First-principles data

With GGA-PBEsol, we obtain for Mn substituting for Ge in Cu2ZnGeTe4 [I-42m] (1 in 4) (remark: doubtful: the moment doesn't fit the electron count, so bands are partly filled on this k-mesh) a calculated HOMO-LUMO energy gap ΔE_HL of 0.000 eV.

With sX-LDA, we obtain for CaTl2Br4 [C2/m, #12] a calculated minimum direct energy gap of 3.984 eV.

With HSE, we obtain for a Ti atom occupying a Nb lattice site (TiNb) in LiSc2NbO6 [R3, #146] (sublattice concentration 1/4) a lattice parameter a of 5.256 Å, a cell length c of 14.36 Å, an average distance from the dopant site to its 6 nearest neighbors of 1.974 Å and a relative change in mean atomic volume of -0.948 %.

Calculations on a neutral Fe vacancy defect (VFe) in FeNbF6 [Fm-3m, #225] (32-atom simulation cell, with respect to the elemental phases) with MS-B86bl (remark: doubtful: it includes the strain energy of another functional's geometry) yield a formation enthalpy of -1.53 eV.

Calculations on the (001) surface of Pt2Cu5 [C2/c] (6.8 Å film) with HSE yield an E_vac − E_F of 4.66 eV.

With DFT-LDA, we obtain for the (11-20) Ca2MgS3 surface [P-3m1, #164] (9.7-Å-thick slab) an ionization potential of 4.58 eV.

Calculations on a neutral Se vacancy (site 5 of 5) in Mg2Cd4SSe5 [Pm] (48-atom cell, from the pure elements) with r²SCAN yield a formation enthalpy of 3.83 eV.

With GGA-PBEsol, we obtain for the (11-20) CoNi2Cu surface [R-3m, #166] (3.7-Å-thick slab) a D(E) averaged from about 0.2 eV below to about 0.2 eV above E_F of 1.364 states/eV per atom, a spin polarization near E_F of -75.13 % and a maximum atom-resolved spin moment of 1.952 μB.

Calculations on the (11-20) NdAl2Ge2 surface [P-3m1, #164] (4.2-Å-thick slab) with SevenNet-l3i5 (machine-learned potential) yield an E_surf of 0.75 J m-2.

Calculations on AlBiS2 [P-1] with GGA-PBEsol yield a lattice parameter a of 3.480 Å, a cell parameter along the b axis of 6.096 Å, a cell length c of 8.400 Å, a mass density of 5.765 g/cm³, an avg. NN distance r_NN of 2.485 Å and an average distance between Al and its 6 nearest neighbours of 2.404 Å.

With DFT-LDA, we obtain for a neutral B vacancy defect (VB) (3-fold site) in CaB2S4 [Cc, #9] (42-atom supercell) a net magnetic moment of the simulation cell (spin only) of 1 μB and a maximum atom-resolved spin moment of 0.409 μB.

Calculations on the (100) Pb5CdS6 surface [C2/m, #12] (10.1-Å-thick slab) with HSE yield an E_surf of 0.38 J m-2.